low quartz (silicon(IV) oxide), P atom occupying an O lattice site, net magnetization 0 μB (q = +5), 1 μB (q = +4) by HSE06 (remark: it has rearranged away from the named sites; an unsure charge correction; one vibration describes it poorly; such barriers missed their lab check, and real ones can be far lower) => Eb (Marcus), electron capture, q = +5 1.81 eV, classical hole capture barrier at charge +4 from the configuration coordinate diagram 0.06 eV, Marcus activation energy for hole capture by the defect in charge state +4 0.11 eV
gallium monoarsenide, As monovacancy, net magnetization 0 μB (q = +3), 1 μB (q = +2) by HISS (remark: one charge is never the lowest (negative U); other motions may carry the capture; such barriers missed their lab check, and real ones can be far lower) => Eb (Marcus), electron capture, q = +3 0.57 eV
m-hafnium(IV) oxide, S atom occupying an O lattice site, O site with 3 Hf ligands, mean bond length 2.08 Å, net spin moment 0 μB when the charge is +4 and 1 μB when it is +3, metastable geometry at charge +3 by DD-r²SCAN (remark: it has rearranged away from the named sites; the same atoms are lower as another defect; a lower electronic state was found; one charge is never the lowest (negative U); the carrier moves to other atoms on the way, and a lower barrier may exist; such barriers missed their lab check, and real ones can be far lower) => Eb (Marcus), electron capture, q = +4 0.33 eV
elemental silicon, pair made of H at an interstitial site and a Pd substitutional, net magnetization 1 μB (q = 0), 0 μB (q = -1) by DD-r²SCAN (remark: the spin is unsure; other motions may carry the capture; one vibration describes it poorly; such barriers missed their lab check, and real ones can be far lower) => Marcus activation energy for hole capture by the defect in charge state -1 0.59 eV
gallium mononitride, pair made of a N monovacancy and a Sc atom occupying a Ga lattice site, net magnetization 0 μB (q = +1), 1 μB (q = 0) by HISS (remark: such barriers missed their lab check, and real ones can be far lower) => Eb (Marcus), electron capture, q = +1 0.02 eV, classical hole capture barrier at charge 0 from the configuration coordinate diagram 2.29 eV, Marcus activation energy for hole capture by the defect in charge state 0 2.05 eV
InGaZnO4 (P2/m), interstitial O, with its cations ordered, net spin 1 μB at charge +1 and 0 μB at charge 0 by HSE06 (remark: from an extrapolated curve; such barriers missed their lab check, and real ones can be far lower) => Eb (Marcus), electron capture, q = +1 0.15 eV, classical hole capture barrier at charge 0 from the configuration coordinate diagram 0.05 eV, Marcus activation energy for hole capture by the defect in charge state 0 0.06 eV
4H-carborundum, W atom occupying a Si lattice site, k configuration on the Si sublattice, M(q = +2) = 0 μ_B, M(q = +1) = 1 μ_B by r2SCAN (remark: such barriers missed their lab check, and real ones can be far lower) => Eb (Marcus), electron capture, q = +2 1.95 eV, classical hole capture barrier at charge +1 from the configuration coordinate diagram 0.16 eV, Marcus activation energy for hole capture by the defect in charge state +1 0.17 eV
α-Al2O3 (R-3c), P on O's site, net spin 0 μB at charge +7 and 1 μB at charge +6 by HSE06 (remark: it has rearranged away from the named sites; one charge is never the lowest (negative U); the same atoms are lower as another defect; an unsure charge correction; such barriers missed their lab check, and real ones can be far lower) => Eb (Marcus), electron capture, q = +7 1.26 eV, classical hole capture barrier at charge +6 from the configuration coordinate diagram 0.32 eV, Marcus activation energy for hole capture by the defect in charge state +6 0.38 eV
β-trisilicon tetranitride (P6_3/m, No. 176), Fe at an interstitial site, net magnetization 2 μB (q = -2), 1 μB (q = -3) by DD-r²SCAN (remark: the same atoms are lower as another defect; may be a broken-symmetry spin state; the carrier changes its orbital on the way; such barriers missed their lab check, and real ones can be far lower) => Eb (Marcus), electron capture, q = -2 0.02 eV
wurtzite AlN (P63mc), Si on N's site, net spin 2 μB at charge +1 and 1 μB at charge 0 by r2SCAN (remark: such barriers missed their lab check, and real ones can be far lower) => Eb (Marcus), electron capture, q = +1 1.98 eV, Marcus activation energy for hole capture by the defect in charge state 0 0.34 eV
m-zirconium(IV) oxide, S atom occupying an O lattice site, O site type: 3 × Zr at mean 2.09 Å, spin polarization 0 μB at q = +2 and 1 μB at q = +1 by r2SCAN (remark: it has rearranged away from the named sites; one charge is never the lowest (negative U); the carrier changes its orbital on the way; such barriers missed their lab check, and real ones can be far lower) => Eb (Marcus), electron capture, q = +2 0.02 eV
diamond-cubic Ge (Fd-3m), N on Ge's site next to Si on Ge's site, net spin 0 μB at charge +1 and 1 μB at charge 0 by HSE06 (remark: other motions may carry the capture; the carrier moves to other atoms on the way, and a lower barrier may exist; such barriers missed their lab check, and real ones can be far lower) => Eb (Marcus), electron capture, q = +1 0.15 eV
β-Ga2O3 (C2/m), interstitial C, net spin 1 μB at charge -1 and 0 μB at charge -2 by r2SCAN (remark: the host also self-traps holes; such barriers missed their lab check, and real ones can be far lower) => Marcus activation energy for hole capture by the defect in charge state -2 0.79 eV
zinc blende Si0.5Ge0.5, Ge monovacancy, alloy with ordered site occupancy, spin-only moment 0 μ_B at charge state 0, 1 μ_B at charge state -1 by r2SCAN (remark: the same atoms are lower as another defect; the spin is unsure; such barriers missed their lab check, and real ones can be far lower) => Eb (Marcus), electron capture, q = 0 0.32 eV, Marcus activation energy for hole capture by the defect in charge state -1 0.18 eV